Computed values

crystal & case & functional & remark & result \\
\hline
amorphous InGaZnO4 of low density (5.53 g/cm³) & In atom (bonded to 6 O at 2.08 to 2.49 Å), defect-free, quenched sample 1 & LAK on r2SCAN geometries & such values missed their lab check, which had only other elements; a learned potential made the glass; the sign means little, as η is near 1 & quadrupole coupling constant C_Q of ¹¹⁵In -139 MHz \\
amorphous SiO2 with 4.1 OH per nm² & reaction [C2F3O2]* + HfCl4 → Cl* + [C2F3O2]HfCl3 at a full inhibitor layer of CF3COOH (bound by CF3COOH + OH* → C2O2F3* + H2O; 3.4 per nm²), less one molecule per cell,, 1.45 nm² cell & rev-vdW-DF2//r2SCAN+rVV10 & not checked against measurements; one patch of a glass that a learned potential made; the slab has a lower form & saddle-point energy relative to the isolated reactants 0.52 eV; Ea from the adsorbed state 1.14 eV; reaction energy from the separated reactants to the adsorbed products -0.15 eV; overall energy change of reaction from isolated reactants to isolated products 0.20 eV \\